Q: What does PBEsol give for an Al-for-Cd substitution in CdCs₂Se₂O₆ (#166) (1 out of 4)?
A: The ΔE_sub is -1.53 eV.

Task: estimate the PBE result for Pb substituting for Sn in ZnSnF6 (Pm) (1 in 4).
Answer: ΔE_sub 2.67 eV

Task: estimate the LDA result for an In-for-Mg substitution (site 2 of 3) in ordered Mg₀.₅Zn₀.₅O (#8) (1 out of 6) (remark: doubtful: the cell isn't fully relaxed).
Answer: ΔE_sub 3.35 eV

Task: estimate the PBE result for a Ga-for-Si substitution (site 4 of 5) in SnSi₅Ge₆ (#6) (1 out of 10).
Answer: ΔE_sub 0.09 eV

Q: What does PBEsol give for a Ge-for-Sb substitution (next to 1 B) in ordered In₁.₅Al₀.₅BSb₃ (#3) (1 out of 12)?
A: The ΔE_sub is 0.19 eV.

Task: estimate the PBE result for a Si-for-N substitution in zinc-blende BN (1 out of 27) (remark: doubtful: it includes the strain energy of another functional's geometry).
Answer: ΔE_sub 11.19 eV

Task: estimate the LDA result for a B-for-Ge substitution in ordered Ge₀.₅Si₀.₅O₂ (#109) (1 out of 6).
Answer: ΔE_sub 2.22 eV

Q: What does PBE give for a S-for-P substitution (site 2 of 4) in ordered Ga₀.₂Al₀.₈P₀.₈As₀.₂ (#8) (1 out of 12)?
A: The ΔE_sub is 0.44 eV.

Q: What does PBE give for Li substituting for Au in W2AuAl5 (P4/mmm) (1 in 4)?
A: The ΔE_sub is -0.46 eV.

Task: estimate the LDA result for a Sc-for-Hf substitution (next to 4 Al, 6 Hf and 2 Zr) in AlZrHf₂ (#25) (1 out of 16).
Answer: ΔE_sub 0.03 eV

Q: What does PET-OMat-S+D3(BJ) (machine-learned potential) give for a Ga-for-Zn substitution in ordered Mg₀.₇₅Zn₀.₂₅O (#221) (1 out of 4)?
A: The ΔE_sub is 1.18 eV.

Q: What does r2SCAN give for a Mg-for-Al substitution in ordered In₀.₂₅Al₀.₇₅As (#215) (1 out of 12) (remark: doubtful: it includes the strain energy of another functional's geometry)?
A: The ΔE_sub is 0.73 eV.

Task: estimate the LDA result for a P-for-S substitution (site 1 of 2) in ordered InSe₀.₅S₀.₅ (#160) (1 out of 8).
Answer: ΔE_sub 1.86 eV

Q: What does SCAN give for an As-for-Se substitution (next to 3 Sb) in GeSb₂Se₄ (#160) (1 out of 16) (remark: doubtful: it includes the strain energy of another functional's geometry)?
A: The ΔE_sub is 0.52 eV.

Task: estimate the PBE result for a C-for-N substitution (next to 6 Ta) in WTaN₂ (#25) (1 out of 12).
Answer: ΔE_sub 0.35 eV

Task: estimate the r2SCAN result for a Sn-for-As substitution (site 4 of 5) in Al₇P₂As₅ (#160) (1 out of 15).
Answer: ΔE_sub 2.85 eV

Task: estimate the PBE result for a Bi-for-S substitution in Au₂S (#224) (1 out of 8).
Answer: ΔE_sub 2.58 eV

Q: What does rev-vdW-DF2 give for an In-for-Hf substitution in ordered Hf₀.₅Zr₀.₅SeTe (#164) (1 out of 4)?
A: The ΔE_sub is 2.71 eV.

Q: What does PBEsol give for W substituting for Ta in ZrTiTaN3 (P3m1) (1 in 4)?
A: The ΔE_sub is 1.91 eV.

Q: What does r2SCAN give for an O-for-C substitution (next to 2 Hf and 4 Zr) in Zr₄HfC₂N₃ (#8) (1 out of 6)?
A: The ΔE_sub is -3.07 eV.

Task: estimate the PBE result for Hf substituting for Nb in NbMoCN (P3m1) (1 in 9).
Answer: ΔE_sub -0.01 eV

Q: What does PBE give for a Bi-for-Sn substitution in ordered Si₀.₅Ge₀.₂₅Sn₀.₂₅ (#115) (+0.75% (001) epitaxial strain, dopant fraction 1/8) (remark: doubtful)?
A: The ΔE_sub is 1.04 eV.

Task: estimate the vdW-DF result for a Ga-for-Al substitution in Al₃Zr₁₀Sb₃ (#189) (1 out of 6) (remark: doubtful: it includes the strain energy of another functional's geometry).
Answer: ΔE_sub -0.15 eV

Q: What does r2SCAN give for a Cd-for-Mg substitution in ordered Mg₂Sn₀.₅Si₀.₅O₄ (#216) (1 out of 8) (remark: doubtful)?
A: The ΔE_sub is 4.31 eV.